Calculated properties

the Σ11 (113)[1-10] symmetric tilt grain boundary in fcc Ir (pulled along its normal at 0 K with the lateral lattice held, 22-site bicrystal 2.7 Å across at its narrowest with boundaries 13 Å apart, 450 eV cutoff, strain counted from the clean bicrystal's length, tension positive) was studied in DFT (PBEsol) (remark: not fully relaxed), where its σ_n at ε = 15% equals 27.9 GPa and its σ_n at ε = 21% equals 24.7 GPa. the Σ9 (221) symmetric tilt boundary about [1-10] in fcc Cu, with Pb on a Cu site (one Pb atom per 0.39 nm² of boundary, pulled along its normal at 0 K with the lateral lattice held, 80-site bicrystal 5.1 Å across at its narrowest with boundaries 12 Å apart, strain counted from the clean bicrystal's length, tension positive) was studied in DFT (PBEsol) (remark: not fully relaxed), where its σ_n at ε = 21% equals 10.2 GPa. the Σ3 (112)[1-10] symmetric tilt grain boundary in bcc W (pulled along its normal at 0 K with the lateral lattice held, 20-site bicrystal 2.7 Å across at its narrowest with boundaries 13 Å apart, 450 eV cutoff, strain counted from the clean bicrystal's length, tension positive) was studied in DFT (PBEsol) (remark: not fully relaxed), where its σ_n at ε = 24% equals 32.7 GPa. Within DFT (r2SCAN), the Σ3 (111)[1-10] symmetric tilt grain boundary in fcc Au (pulled along its normal at 0 K with the lateral lattice held, 12-site bicrystal 2.9 Å across at its narrowest with boundaries 14 Å apart, 450 eV cutoff, strain counted from the clean bicrystal's length, tension positive) (remark: a rearranged structure's, as it has already given way in part) is found to have a σ_n at ε = 12% of 9.0 GPa, a σ_n at ε = 15% of 9.5 GPa, a σ_n at ε = 18% of 11.7 GPa, a σ_n at ε = 18.75% of 10.2 GPa and a σ_n at ε = 19.5% of 10.1 GPa. the Σ9 (221) symmetric tilt boundary about [1-10] in fcc Al, with Pb on an Al site (one Pb atom per 0.48 nm² of boundary, pulled along its normal at 0 K with the lateral lattice held, 80-site bicrystal 5.6 Å across at its narrowest with boundaries 14 Å apart, strain counted from the clean bicrystal's length, tension positive) was studied in DFT (PBEsol), where its σ_n at ε = 0% equals -1.3 GPa, its σ_n at ε = 3% equals 1.6 GPa, its σ_n at ε = 6% equals 3.5 GPa, its σ_n at ε = 9% equals 5.3 GPa and its σ_n at ε = 12% equals 6.1 GPa. the Σ3 (111)[1-10] symmetric tilt grain boundary in fcc Ag (pulled along its normal at 0 K with the lateral lattice held, 12-site bicrystal 2.9 Å across at its narrowest with boundaries 14 Å apart, 450 eV cutoff, strain counted from the clean bicrystal's length, tension positive) was studied in DFT (PBEsol) (remark: not fully relaxed), where its σ_n at ε = 18.75% equals 10.1 GPa, its σ_n at ε = 19.5% equals 10.3 GPa and its σ_n at ε = 21% equals 9.8 GPa. Within DFT (PBEsol), the Σ3 (111)[1-10] symmetric tilt grain boundary in fluorite NiSi2 (pulled along its normal at 0 K with the lateral lattice held, 30-site bicrystal 3.8 Å across at its narrowest with boundaries 16 Å apart, 450 eV cutoff, strain counted from the clean bicrystal's length, tension positive) is found to have a σ_n at ε = 0% of 0.3 GPa, a σ_n at ε = 3% of 6.9 GPa, a σ_n at ε = 6% of 11.8 GPa and a σ_n at ε = 9% of 13.9 GPa.